DFT results

r2SCAN gives AgPd₂₃Cu₈B₄ [P4mm] a density of states within about 0.4 eV of the Fermi level of 0.475 states/eV per atom.